Computed values

At the rev-vdW-DF2 level, ordered Ge0.5Si0.5C (P-6m2) shows a minimum optical phonon frequency ω_min at the Γ point (imaginary modes negative) of 46.39 cm⁻¹, an average lattice thermal conductivity at 300 K of 48.10 W m⁻¹ K⁻¹, a lattice thermal conductivity perpendicular to the c axis at 300 K of 71.14 W m⁻¹ K⁻¹ and an isotopically pure lattice thermal conductivity κ_pure at 300 K, averaged over x, y and z of 50.57 W m⁻¹ K⁻¹.